Calculated properties

Compound & System & Theory & Remark & Result \\
\hline
hydroxylated hexagonal La₂O₃(0001) surface with 10.0 OH/nm² & reaction O-H* + SiH3(NiPr2) → O-SiH3* + HNiPr2 (first ligand exchange), 1.20 nm² surface cell & ωB97M-V//r2SCAN+rVV10 & r2SCAN+rVV10 missed its lab check on barriers; a higher saddle may lie on the way & forward reaction barrier from the adsorbed state 0.29 eV; ΔETS with reactants at infinite separation as reference -0.48 eV; ΔE‡_rev (adsorbed products) 1.08 eV; overall reaction barrier, maximum energy rise from any state to a subsequent state, including product desorption 0.43 eV \\
otherwise chlorine-covered germanium (001)-(2×1) surface & reaction SiH3Cl(g) → SiH2Cl* + H* (dissociative adsorption) at the two atoms of one dimer (bare Ge and bare Ge), 2.56 nm² surface cell & HSE06-D3(BJ)//r2SCAN+rVV10 with a ωB97M-V cluster correction & r2SCAN+rVV10 missed its lab check on barriers & forward reaction barrier from the adsorbed state 0.75 eV; ΔETS with reactants at infinite separation as reference 0.12 eV; barrier for the reverse reaction 1.96 eV \\